Simulation summary

Within DFT (r2SCAN), PuNi<sub>4</sub> (C2/m) is found to have a maximum atomic magnetic moment μ<sub>max</sub> of 4.55 Bohr magnetons, a saturation magnetization of 0.63 T and a Fermi-level spin polarization magnitude of 67 %.
Within Boltzmann equation in r2SCAN, sulvanite-type Cu<sub>3</sub>VTe<sub>4</sub> is found to have a relative coherence contribution to the lattice thermal conductivity at 300 K (BTE, r2SCAN) of 0.79 %, a κ<sub>ph</sub> anisotropy ratio (max/min, 300 K, r2SCAN-BTE) of 1.00, a minimum over directions of the lattice thermal conductivity κ<sub>l</sub> at 300 K from r2SCAN Boltzmann transport of 6.33 W m⁻¹ K⁻¹, a mean fractional phonon linewidth at T = 300 K from r²SCAN Boltzmann transport calculations of 0.80 % and a mean phonon thermal conductivity at 300 K calculated with the r2SCAN functional of 6.33 W m⁻¹ K⁻¹.